DFT results

K$_{2}$Sr$_{2}$CuO$_{2}$(CO$_{3}$)$_{2}$ [Cmce] was studied in r2SCAN, where its E$_{f}$ equals -2.11 eV per atom.

Within r2SCAN, vanadium tungsten carbide (VW$_{4}$C$_{5}$) [P$\bar{6}$m2] is found to have a K$_{0}$ of 373 GPa.

the Ce-Ti-Fe compound CeTi$_{7}$Fe$_{8}$ [Pm$\bar{3}$m] was studied in r2SCAN, where its mean atomic volume equals 14.1 A^3/atom.

Within r2SCAN, cubic CuSe$_{2}$ is found to have a ρ of 6.38 g/cm³, a decomposition energy (negative if stable) of 6 meV per atom, an E$_{coh}$ per atom of 3.11 eV per atom and a density of states at the Fermi energy of 0.57 per eV per atom.

SiClF$_{3}$ [P2$_{1}$] was studied in r²SCAN+rVV10, where its calculated band-gap energy equals 7.16 eV.

NaCaFe4P4 [P4/mmm] was studied in r²SCAN+rVV10, where its max. atomic moment equals 1.51 μB, its magnetisation μ$_{0M}$ equals 0.00 T, its absolute DOS spin polarization at E$_{F}$ equals 0.0 % and its ferromagnetic stabilization energy relative to the lowest competing magnetic order equals -41 meV per magnetic atom.

Within r2SCAN, NaLi$_{2}$BN$_{2}$ [Pnnm] is found to have a mean atomic volume of 10.3 A^3/atom.

iron sulfide (FeS) [R3m] was studied in r²SCAN+rVV10, where its E$_{f}$ equals -0.45 eV per atom. In the lab, FeS (α, P-62c) shows a formation enthalpy of -100 kJ/mol, or -0.5182 eV/atom (298 K).

YMnIn [Cmcm] was studied in r2SCAN, where its mean atomic volume equals 22.6 A^3/atom.

GaPO4 [I41/amd] was studied in PBE, where its ρ equals 4.66 g/cm³, its decomposition energy (negative if stable) equals 259 meV per atom and its E$_{coh}$ per atom equals 4.95 eV per atom. Measurements on GaPO4 (trigonal (quartz form), P3121) find a density of 3.54 g/cm³ (X-ray density).

Sr3MnAsF5 [R3m] was studied in r²SCAN+U, where its max. atomic moment equals 3.99 μB, its magnetisation μ$_{0M}$ equals 0.00 T and its ferromagnetic stabilization energy relative to the lowest competing magnetic order equals -84 meV per magnetic atom.

scandium chloride (Sc$_{2}$Cl$_{3}$) [Pbam] was studied in r2SCAN, where its mean atomic volume equals 27.8 A^3/atom.